hydroxylated α-Al2O3(0001), with 15.3 bridging OH per nm², ordered monolayer of the silanetriol C11H27NO3Si (O-H* + R-Si(OH)3 → O-Si(OH)2R* + H2O, R = 11-aminoundecyl), 3.41 molecules per nm², 2 per cell by rev-vdW-DF2 (remark: this kind of calculation missed its lab check; such changes were mostly too negative; the silanes aren't cross-linked) → vacuum level shift ΔE_vac on coating, excluding band bending 1.00 eV
bare Ag(111) substrate, ordered monolayer of the carboxylic acid C7HF5O2 (R-COOH → RCOO* + ½ H2, R = pentafluorophenyl), 3.97 molecules per nm², 2 per cell by BEEF-vdW on rev-vdW-DF2 geometries (remark: this kind of calculation missed its lab check; such changes were mostly too negative) → change in work function after coating (Δφ) 1.29 eV
bare Co(0001), ordered monolayer of the phosphonic acid C18H39O3P (R-PO(OH)2 → RPO3H* + ½ H2, R = octadecyl), 4.76 molecules per nm², 1 per cell by optB88-vdW on rev-vdW-DF2 geometries (remark: this kind of calculation missed its lab check; such changes were mostly too negative; noisy by about 0.05 eV) → change in work function after coating (Δφ) -1.58 eV
bare Ni(111) substrate, ordered monolayer of the phosphonic acid C12H24F3O3P (R-PO(OH)2 → RPO3H* + ½ H2, R = 12,12,12-trifluorododecyl), 3.85 molecules per nm², 1 per cell by rev-vdW-DF2 (remark: this kind of calculation missed its lab check; such changes were mostly too negative) → change in work function after coating (Δφ) 0.27 eV
bare Pt(111) substrate, ordered monolayer of the alcohol C10H5F17O (R-OH → RO* + ½ H2, R = 1H,1H,2H,2H-perfluorodecyl), 3 molecules per nm², 1 per cell by r²SCAN+rVV10 on rev-vdW-DF2 geometries (remark: this kind of calculation missed its lab check; such changes were mostly too negative) → change in work function after coating (Δφ) -0.25 eV
clean RuAl(110) surface, ordered monolayer of the phosphonic acid C6H2F5O3P (R-PO(OH)2 → RPO3H* + ½ H2, R = pentafluorophenyl), 3.99 molecules per nm², 2 per cell by BEEF-vdW on rev-vdW-DF2 geometries (remark: this kind of calculation missed its lab check; r2SCAN+rVV10's magnetism here may be an artefact; such changes were mostly too negative) → change in work function after coating (Δφ) -0.25 eV
bare Au(111) substrate, ordered monolayer of the carboxylic acid C12H25NO2 (R-COOH → RCOO* + ½ H2, R = 11-aminoundecyl), 3.92 molecules per nm², 2 per cell by rev-vdW-DF2 (remark: this kind of calculation missed its lab check; such changes were mostly too negative; without the herringbone reconstruction) → change in work function after coating (Δφ) -0.42 eV
bare Al(111), ordered monolayer of the alkyne C10H18 (R-C≡CH → RCC* + ½ H2, R = octyl), 4.15 molecules per nm², 2 per cell by r²SCAN+rVV10 on rev-vdW-DF2 geometries (remark: this kind of calculation missed its lab check; such changes were mostly too negative; a thicker slab binds a little more weakly) → change in work function after coating (Δφ) -1.33 eV